With r2SCAN meta-GGA, we obtain for monoclinic Ga7Mg2Li7O16 [#7] a theoretical band gap of 3.95 eV.